Mg3B2O2 (P-3m1) by rev-vdW-DF2 → atomic volume 9.6 A^3/atom
KSrTiTaO6 (Cm) by r²SCAN+rVV10 → atomic volume 12.4 A^3/atom
AlNa4K2O3 (P-1, triclinic) by r²SCAN → atomic volume 30.7 A^3/atom
Mg3TeSe2 (Cc, monoclinic) by r²SCAN+rVV10 → atomic volume 28.3 A^3/atom
Au3PdNa2 (R-3m, rhombohedral) by r²SCAN → atomic volume 19.6 A^3/atom
MgCd4Te5 (I-4m2) by r²SCAN+rVV10 → atomic volume 34.4 A^3/atom
ZnHfN2 (Pna21) by r²SCAN → atomic volume 13.4 A^3/atom
In6Te11Se4 (Cm, monoclinic) by r²SCAN+rVV10 → atomic volume 32.4 A^3/atom